DFT results

- triclinic O12PRbS2Sb2(001) slab (space group P-1), top layer half a layer of O, then S, 2 O, half a layer of O and Rb: r2SCAN meta-GGA average surface stress (f_xx + f_yy)/2 (positive in tension) 0.3 N/m
- orthorhombic SeSi2 (space group Cmcm), O on the Se site (O_Se), in the growth that favours it most: r2SCAN+rVV10 with HSE06 band edges formation energy in the 0 charge state with the Fermi level at the valence band maximum 1.51 eV